Computed values

Within r²SCAN, Fe2Al (space group C2/m) is found to have a free-carrier plasma energy without interband screening of 5.39 eV, a minimum Drude plasma frequency over polarization directions of 4.89 eV, a lowest plasmon frequency of 17.49 eV, a Q_LSP (−ε′/ε″) at 633 nm of 0.27, a solar absorptance at zero transmittance of 38 % and a luminous transmittance of a 10 nm thick film of 30 %. Within r²SCAN, Y5InAl2 (space group I4/mcm) is found to have an aluminum 3p occupation number per atom of 2.5 and an occupied Al 3p band centre relative to E_F of -1.59 eV. Within r2SCAN+rVV10, NaLaSe4 (space group P4/nbm) is found to have an electron mass m* in the basal (ab) plane of 0.37 mₑ and a c-axis electron effective mass of 14 mₑ. Within r²SCAN, Ga5Al3 (space group C2/m) is found to have a density of states at the Fermi energy of 0.38 per eV per atom. Within r²SCAN, Y3MgNi2 (space group P4/mmm) is found to have a heat of formation of -0.2 eV/atom. LiPbScO4 (space group Imma) was studied in r2SCAN shifted to the HSE06 gap, where its n_∞ equals 2.03, its electronic dielectric constant equals 4.12, its refractive index at 589 nm equals 2.11, its zero-frequency electronic birefringence Δn(0) equals 0.023, its Δn at 589 nm equals 0.028 and its direct absorption edge (α = 1 μm⁻¹) equals 2.90 eV. Hf2Fe5GeB2 (space group P4/mbm) was studied in r²SCAN, where its heat of formation equals -0.3 eV/atom. Y6Cu2In (space group Immm) was studied in r²SCAN, where its asymptotic Curie temperature equals 14 K.